First-principles data

* SrCa3Sn2(011) surface in Pmc2_1, no. 26, Sr-terminated, with CaSn beneath, from the bulk band edges: r2SCAN ionization potential 2.63 eV
* GeSe0.133Te0.867 in R3m, no. 160, random substitutional alloy: r²SCAN+rVV10 mixing energy 5.3 meV/atom, interaction parameter 0.092 eV per shared site, density 6.03 g/cm³, volume above Vegard's law 0.4 %
* CsErZnSe3 in Cmcm, Cs on Er's site: r²SCAN+rVV10 with HSE06 band edges (remark: further charges may be stable; 4f levels left out) transition level above valence band (-1/-2) 1.24 eV, transition level below conduction band (-1/-2) 1.81 eV
* cubic germanium selenide(111) surface, terminated by half a plane of Ge, with Se beneath: r2SCAN tensile surface stress averaged over directions 0.1 N/m
* BaAg2(10-10) surface in P6/mmm, no. 191, Ag-terminated, with Ba beneath: r2SCAN surface energy 0.73 J/m²
* Pd5InAs(001) surface in P4/mmm, no. 123, terminated by half a plane of As, with 2 Pd beneath: r2SCAN outer atoms move out from slab middle (As) -0.33 Å
* lanthanum tantalate in Cmc2_1, no. 36, point defect Ta(i): DD-RSH-CAM (remark: The perfect crystal gains by a distortion that a defect or a carrier set off in another calculation, so it is probably unstable at 0 K, and these numbers are for the undistorted form) transition level above valence band (+5/+4) 4.94 eV, transition level below conduction band (+5/+4) 1.21 eV, transition level above valence band (+4/+2) 5.08 eV, transition level below conduction band (+4/+2) 1.06 eV, transition level above valence band (+2/+1) 5.16 eV, transition level below conduction band (+2/+1) 0.98 eV
* Y3ZnAl2(103) surface in P4/mmm, no. 123, Y3ZnAl2-terminated, with Y3ZnAl2 beneath: r2SCAN outer atoms move out from slab middle (Al) -0.16 Å, outer atoms move out from slab middle (Zn) -0.08 Å
* Zr6CN(10-10) surface in P-31c, no. 163, Zr4C-terminated, with Zr4N2 beneath: r2SCAN surface energy 2.07 J/m²
* AgInSiSe4(001) surface in I-4, no. 82, terminated by half a plane of In, with 2 Se beneath, from the bulk band edges: HSE06 ionization potential 6.69 eV
* barium oxalate(012) surface in P-1, no. 2, terminated by 2 O, with O beneath: r2SCAN outer atoms move out from slab middle (O) -0.11 Å
* C9H9ClCuN5(011) surface in P-1, no. 2, H-terminated, with half a plane of H and C beneath, from the bulk band edges: HSE06 electron affinity 2.62 eV
* PuSn3(110) surface in Pm-3m, no. 221, terminated by 2 Sn, with PuSn beneath and, on the other side, PuSn-terminated, with 2 Sn beneath: r2SCAN mean surface energy 0.78 J/m², mean tensile surface stress averaged over directions 0.9 N/m
* Ag2MgFeF7(013) surface in Imma, no. 74, terminated by 2 F, with 2 F and AgMg2Fe beneath, from the bulk band edges: HSE06 ionization potential 7.77 eV
* Ag2ThI8 in C2/m, no. 12: r²SCAN+rVV10 layer electron affinity 4.60 eV, layer thickness between outermost nuclei 4.55 Å, layer spacing in the crystal 5.85 Å, shortest contact between layers 4.13 Å
* CdGeN2 in I-42d, Al on Ge's site: r²SCAN with HSE06 band edges (remark: further charges may be stable) transition level above valence band (0/-1) 0.40 eV, transition level below conduction band (0/-1) 1.62 eV
* MgZnSnF6 in P312, (10-10) surface, ending in half a plane of SnF2 over Mg, from the bulk band edges: r2SCAN electron affinity 2.24 eV
* zinc-blende indium phosphide in F-43m, no. 216, V(P)–Sn(In): HSE06 binding energy (positive if they attract) (Fermi level at the valence band's top) -0.37 eV, binding energy (positive if they attract) (Fermi level at mid-gap) 0.20 eV, binding energy (positive if they attract) (Fermi level at the conduction band's bottom) 0.76 eV, binding energy (positive if they attract) (between neutral defects) 1.16 eV
* ZrSiO4 in I41/amd, interstitial Si: HSE06 transition level above valence band (-2/-4) 6.00 eV, transition level below conduction band (-2/-4) 0.44 eV
* monoclinic barium orthotitanate, point defect V(O) (q = 0), site 4e at 0.28 0.01 0.57, O-rich: r2SCAN formation energy 6.31 eV
* MnSbSe4 in P2/m, no. 10: r²SCAN+rVV10 exfoliation energy 20.4 meV/Å², exfoliation energy 82 meV/atom, layer states at Fermi level 0.44 per eV per atom, layer work function 5.32 eV, layer net moment 2.75 μB per formula unit
* orthorhombic cesium lead bromide(001) surface, terminated by half a plane of Br, with Pb beneath, from the bulk band edges: HSE06 electron affinity 3.16 eV
* tavorite-type vanadium fluorophosphate(111) surface, OF-terminated, with F (out of OF) and PO beneath, from the bulk band edges: r²SCAN+U ionization potential 8.90 eV
* nickel phosphorus triselenide in R-3, no. 148: r²SCAN+rVV10 exfoliation energy 17.9 meV/Å², exfoliation energy 59 meV/atom, layer ionisation energy 5.79 eV, layer electron affinity 4.37 eV